First-principles data

PBE0-D3(BJ) gives the gas-phase reaction ZnCl(iPr-amd) → ZnCl + iPr-amd (iPr-amd: N,N'-diisopropylacetamidinato) a minimum Zn-N distance to the leaving ligand in the reactant of 1.991 Å, a d<sub>max</sub>(Zn-N) to the leaving ligand in the reactant of 1.997 Å, an overall Wiberg-Mayer bond order between the leaving ligand and the rest of the complex of 0.54, a Σq_Bader over the atoms of the leaving ligand, reactant state of -0.52 e and a D<sub>e</sub> (frozen fragment geometries) of 396 kJ mol⁻¹.